Calculated properties

An F atom (in F4W; bonded to W; one of 3 alike) of reacted WF6 (split into F4W (on N and Si) and 2 × F (on Si)) on bare (0001)-oriented β-Si3N4 surface (coverage 0.67 per nm²) was studied in PBEsol ΔSCF on r2SCAN+rVV10 geometries (remark: its lab check passed, but had no case like this; the surface is metastable, as it has a lower form; other products may be lower; less sure, as electrons probably drifted into a level that the hole pulls down), where its F 1s XPS peak position on a binding-energy scale zeroed at the adsorbate-free surface's vacuum level and calibrated with one measured line equals 692.20 eV.